{"compound": "Ca4HfN4", "space_group": "#2", "method": "HSE", "total magnetic moment per atom [μB/atom]": 0.0}
{"compound": "Cs2MgS2", "space_group": "Ibam", "method": "HSE", "mean atomic volume [Å³ per atom]": 34}
{"compound": "LiNbO3-type PbZnO3", "method": "r²SCAN", "bulk modulus K [GPa]": 149}
{"compound": "Fe2MnAl", "space_group": "#139", "method": "Meep, on r2SCAN", "ER of the wire-grid polarizer (WGP) at 248 nm [dB]": 24.8, "WGP transmittance at 248 nm [%]": 45}
{"compound": "KLi2As", "space_group": "#59", "method": "a fit to the RPA's screening (on r2SCAN's bands)", "inverse screening length [Å⁻¹]": 1.07}
{"compound": "MgMo2O4", "space_group": "Fd-3m", "method": "HSE", "theoretical bandgap energy [eV]": 2.6}
{"compound": "HgWO4", "space_group": "P2/c", "method": "Boltzmann equation in r2SCAN", "Wigner coherence term as a fraction of the total lattice thermal conductivity at 300 K (r2SCAN, Boltzmann transport) [%]": 11.50, "maximum-to-minimum directional phonon thermal conductivity ratio at 300 K from the r²SCAN functional": 3.03, "r2SCAN phonon thermal conductivity κ_ph in the direction of poorest heat conduction at 300 K [W/m-K]": 1.31, "mode-averaged phonon linewidth normalized by frequency at 300 K with the r2SCAN meta-GGA [%]": 3.1, "Tr(κ_L)/3 at 300 K from DFT (r2SCAN) and the Boltzmann transport equation [W/m-K]": 2.57}
{"compound": "Sc2Ni3Be", "space_group": "#166", "method": "r²SCAN", "mean atomic volume [Å³ per atom]": 13}